Calculated properties

With DFT (PBE), we obtain for trigonal CdBeSSe (P3m1) a hole mass (harmonic mean over directions) of 0.449 m_e.

Calculations on monoclinic BiSbSe3 (C2/m) with r2SCAN+D3(BJ) yield a hole mass (harmonic mean over directions) of 0.565 m_e.

With DFT (PBEsol), we obtain for cubic cesium strontium fluoride (Pm-3m) (remark: doubtful) a hole mass (harmonic mean over directions) of 1.557 m_e.

With PBE+D3(BJ), we obtain for rhombohedral Bi2Sb2Se3Te3 (R3m) (remark: doubtful: the gap is so narrow that the bands may be inverted) a hole mass (harmonic mean over directions) of 0.112 m_e.